Computed values

We ran DFT-PBEsol on KLiNb2O6 (space group R3) and found that its excess enthalpy over a mechanical mixture of R3c LiNbO3 and R3c KNbO3 is 50.98 meV atom⁻¹.